Within r²SCAN, the lanthanum silver gold silicide La₄Ag₃AuSi₄ (space group Imm2) is found to have an average distance from Ag to its 3 nearest neighbors of 2.572 angstrom.
Within r²SCAN, CuAg3Nb4O12 (space group P1) is found to have an average distance from Ag to its 3 nearest neighbors of 2.338 angstrom.